First-principles data

With r²SCAN, we obtain for the Sr_Sc defect in Al₇N₈Sc (space group Cm) (ordered alloy) (remark: the spin is unsure; this charge state isn't settled) a Sr site-projected magnetic moment inside the PAW augmentation sphere, defect charge +1 of 0.18 μB.